DFT results

hexagonal TiMoTe4 in P-6m2, biaxially strained by +1.5% in the (0001) plane by rev-vdW-DF2 => (0001) out-of-plane strain -0.973 %
Al8P7As in R3m, -0.75% biaxial strain in the (0001) plane by PBE => (0001) out-of-plane strain 0.388 %
Ge2SbGaTe5 in P3m1, -0.5% biaxial strain in the (0001) plane by rev-vdW-DF2 => (0001) out-of-plane strain 0.637 %
rhombohedral ordered Mg0.6Zn0.4O in R-3m, biaxially strained by -1.5% in the (0001) plane by PBE => (0001) out-of-plane strain 0.780 %